[PBE0] HfSiO4 (space group I41/amd), vacancy of Hf next to interstitial H (remark: v_Hf–H_i(-5) may not be converged): (3-/5-) transition level above the valence band = 7.17 eV
[r2SCAN with HSE06 band edges] Zr3SiO8 (space group I-42m), P on Si's site (remark: further charges may be stable): (+/0) donor level above the valence band = 4.84 eV, donor ionization energy (+/0) = 0.81 eV
[r2SCAN] m-zirconia, substitutional hafnium on the zirconium site adjacent to substitutional nitrogen on the oxygen site: (4+/2+) transition level above the valence band = 0.66 eV, (2+/-) transition level above the valence band = 1.07 eV
[HSE06] AsRuTe (space group P2_1/c), substitutional nitrogen on the tellurium site: (3+/2+) triple donor level above the valence band = 0.57 eV, (3+/2+) triple donor level below the conduction band = 1.07 eV, (2+/+) double donor level above the valence band = 0.67 eV, (2+/+) double donor level below the conduction band = 0.97 eV, (+/-) transition level above the valence band = 0.89 eV, (+/-) transition level below the conduction band = 0.75 eV
[DD-RSH-CAM] BeHgS2 (space group I-42d), sulfur on the mercury site: (-/2-) double acceptor level above the valence band = 2.27 eV, (-/2-) double acceptor level below the conduction band = 0.58 eV
[r2SCAN with HSE06 band edges] AgS2Sc (space group P-3m1), hydrogen at an interstitial site: (+/-) transition level above the valence band = 1.36 eV, (+/-) transition level below the conduction band = 0.58 eV
[PBE0] ferroelectric orthorhombic hafnium oxide, substitutional lanthanum on the hafnium site adjacent to substitutional silicon on the hafnium site: acceptor ionization energy (0/-) = 1.49 eV
[DD-RSH-CAM] GaO6Sc3 (space group R-3), substitutional zirconium on the scandium site (remark: further charges may be stable): (+/0) donor level above the valence band = 6.65 eV, donor ionization energy (+/0) = 1.17 eV
[r2SCAN with HSE06 band edges] Li2GeF6 (lithium hexafluorogermanate) (space group P4_2/mnm), substitutional oxygen on the fluorine site, 4f position, fractional coordinates 0.28, 0.28, 0: (+/0) donor level above the valence band = 1.68 eV, donor ionization energy (+/0) = 7.13 eV, acceptor ionization energy (0/-) = 4.66 eV, (0/-) acceptor level below the conduction band = 4.15 eV
[HSE06] rock-salt LaP (space group Fm-3m), Zr on La's site: (+/0) donor level above the valence band = 0.13 eV, donor ionization energy (+/0) = 0.00 eV
[DD-RSH-CAM] Pa3Rh3Sb4 (space group I-43d), substitutional tellurium on the antimony site (remark: further charges may be stable): (+/0) donor level above the valence band = 0.25 eV, donor ionization energy (+/0) = 0.48 eV
[r2SCAN with HSE06 band edges] O10Sc2Se3 (space group P2_1/c), selenium vacancy, Wyckoff position 4e at (0.29, 0.1, 0.05): (2+/+) double donor level above the valence band = 0.18 eV, (2+/+) double donor level below the conduction band = 5.48 eV, (+/0) donor level above the valence band = 2.14 eV, donor ionization energy (+/0) = 3.53 eV, acceptor ionization energy (0/-) = 2.54 eV, (0/-) acceptor level below the conduction band = 3.12 eV
[HSE06] Al2MgSe4 (space group R-3m), substitutional lithium on the magnesium site (remark: further charges may be stable): acceptor ionization energy (0/-) = 0.39 eV, (0/-) acceptor level below the conduction band = 1.69 eV
[HSE06] Mg4SnSe6 (space group Cc), Sn on Mg's site, site 4a at 0.13 0.1 0.79 (remark: further charges may be stable): (2+/+) double donor level above the valence band = 0.81 eV, (2+/+) double donor level below the conduction band = 1.87 eV, (+/0) donor level above the valence band = 1.02 eV, donor ionization energy (+/0) = 1.67 eV
[r2SCAN+rVV10 with HSE06 band edges] BiSb7Te12 (space group C2/m), substitutional lead on the bismuth site: acceptor ionization energy (0/-) = 0.00 eV, (0/-) acceptor level below the conduction band = 0.48 eV
[HSE06] Sn2O(SO4) (tin(II) oxysulfate) (space group P-42_1c), hydrogen at an interstitial site: (+/-) transition level above the valence band = 2.78 eV, (+/-) transition level below the conduction band = 1.81 eV